Computed values

formula; space group; system; functional; result
Mg2RuAg; P4/mmm; -; PBEsol; "density of electronic states g(E) within roughly 0.4 eV on either side of the Fermi level 0.532 states/eV per atom; Hill shear modulus 54.32 GPa; modulus of elasticity (Hill average) 138.8 GPa; c11 172.4 GPa; c12 60.21 GPa; c13 84.03 GPa"
ordered Ta0.5Nb0.5Te2; P3m1; m/n superlattice, m = 2, n = 2; rev-vdW-DF2; density of electronic states g(E) within roughly 0.4 eV on either side of the Fermi level 0.755 states/eV per atom